PtNiGeSi (No. 26), +3% strain applied along the [001] axis; PBEsol; unit-cell parameter a 3.459 angstrom; unit-cell parameter b 5.865 angstrom; cell parameter along the c axis 5.579 angstrom; density ρ 10.40 g/cc; mean NN distance 2.342 angstrom; shortest center-to-vertex distance in the Pt coordination polyhedron 2.366 angstrom
VNbO<sub>4</sub> (No. 65); PBE; unit-cell parameter a 6.624 angstrom; unit-cell parameter b 6.731 angstrom; cell parameter along the c axis 3.001 angstrom; density ρ 5.158 g/cc; mean NN distance 2.000 angstrom; shortest center-to-vertex distance in the Nb coordination polyhedron 2.006 angstrom
Hf<sub>3</sub>C<sub>2</sub>N (No. 12); r²SCAN; unit-cell parameter a 14.15 angstrom; unit-cell parameter b 3.249 angstrom; cell parameter along the c axis 6.507 angstrom; density ρ 13.08 g/cc; mean NN distance 2.284 angstrom; β (conventional cell) 103.3 deg
InGa<sub>3</sub>P<sub>4</sub> (No. 160), (11-20) in-plane biaxial strain of +1.6%; PBEsol; unit-cell parameter a 3.958 angstrom; cell parameter along the c axis 39.17 angstrom; density ρ 4.253 g/cc; mean NN distance 2.394 angstrom; shortest center-to-vertex distance in the P coordination polyhedron 2.369 angstrom; longest P–X distance (X = first-shell neighbor) 2.567 angstrom
Sr<sub>3</sub>Co<sub>2</sub>O<sub>5</sub> (No. 71); PBE+U; unit-cell parameter a 3.557 angstrom; unit-cell parameter b 3.836 angstrom; cell parameter along the c axis 21.44 angstrom
Ru9Rh (P-6m2); r²SCAN; unit-cell parameter a 2.707 angstrom; cell parameter along the c axis 21.39 angstrom; density ρ 12.39 g/cc; mean NN distance 2.637 angstrom; shortest center-to-vertex distance in the Ru coordination polyhedron 2.618 angstrom; longest Ru–X distance (X = first-shell neighbor) 2.707 angstrom
SnGe<sub>7</sub> (No. 8); PBE; unit-cell parameter a 13.78 angstrom; unit-cell parameter b 4.155 angstrom; cell parameter along the c axis 7.211 angstrom; density ρ 5.124 g/cc; mean NN distance 2.514 angstrom; β (conventional cell) 99.97 deg
Ni<sub>9</sub>Al<sub>3</sub>C (No. 123), under 6 GPa; PBE; unit-cell parameter a 3.674 angstrom; cell parameter along the c axis 10.40 angstrom; density ρ 7.347 g/cc; mean NN distance 2.219 angstrom; shortest center-to-vertex distance in the Al coordination polyhedron 2.449 angstrom; longest Al–X distance (X = first-shell neighbor) 2.656 angstrom
Pd<sub>2</sub>TeSe<sub>3</sub> (No. 4), (010) in-plane biaxial strain of +2.4%; PBEsol; unit-cell parameter a 6.407 angstrom; unit-cell parameter b 6.100 angstrom; cell parameter along the c axis 6.418 angstrom; density ρ 7.644 g/cc; mean NN distance 2.537 angstrom; shortest center-to-vertex distance in the Se coordination polyhedron 2.473 angstrom
Ga<sub>3</sub>AlN<sub>4</sub> (No. 6), (001) in-plane biaxial strain of -3%; PBE; unit-cell parameter a 5.038 angstrom; unit-cell parameter b 3.099 angstrom; cell parameter along the c axis 5.638 angstrom; density ρ 5.511 g/cc; mean NN distance 1.909 angstrom; shortest center-to-vertex distance in the Al coordination polyhedron 1.876 angstrom
GeC (No. 6), +1% strain applied along the [100] axis; r²SCAN; unit-cell parameter a 5.144 angstrom; unit-cell parameter b 2.796 angstrom; cell parameter along the c axis 10.54 angstrom; density ρ 5.567 g/cc; mean NN distance 1.800 angstrom; shortest center-to-vertex distance in the C coordination polyhedron 1.497 angstrom
HfCo<sub>6</sub>Ge<sub>6</sub> (No. 191), -1.6% strain applied along the [1-100] axis; PBE; unit-cell parameter a 5.002 angstrom; cell parameter along the c axis 7.807 angstrom; density ρ 9.405 g/cc; mean NN distance 2.455 angstrom; shortest center-to-vertex distance in the Co coordination polyhedron 2.419 angstrom; longest Co–X distance (X = first-shell neighbor) 2.635 angstrom
IrPtO<sub>4</sub> (No. 164), (0001) in-plane biaxial strain of +0.8%; PBE+D3(BJ); unit-cell parameter a 3.170 angstrom; cell parameter along the c axis 8.292 angstrom; density ρ 10.39 g/cc; mean NN distance 2.041 angstrom; shortest center-to-vertex distance in the O coordination polyhedron 2.032 angstrom; longest O–X distance (X = first-shell neighbor) 2.050 angstrom
WZr<sub>2</sub>SnTe<sub>8</sub> (No. 6), under 4 GPa; rev-vdW-DF2; unit-cell parameter a 6.985 angstrom; unit-cell parameter b 3.713 angstrom; cell parameter along the c axis 12.87 angstrom; density ρ 7.645 g/cc; mean NN distance 2.804 angstrom
Cs<sub>2</sub>NaLaCl<sub>6</sub> (No. 123); r²SCAN; unit-cell parameter a 7.749 angstrom; cell parameter along the c axis 5.601 angstrom; density ρ 3.162 g/cc; mean NN distance 2.973 angstrom; shortest center-to-vertex distance in the Cs coordination polyhedron 3.875 angstrom; longest Cs–X distance (X = first-shell neighbor) 3.918 angstrom [experiment: Cs2NaLaCl6 (elpasolite, Fm-3m): density 3.26 g/cm³ (single crystal, Ce-doped)]
Zn<sub>3</sub>SeTe<sub>2</sub> (No. 119), Imm2 site ordering; PBEsol; unit-cell parameter a 4.190 angstrom; cell parameter along the c axis 17.68 angstrom; density ρ 5.674 g/cc; mean NN distance 2.543 angstrom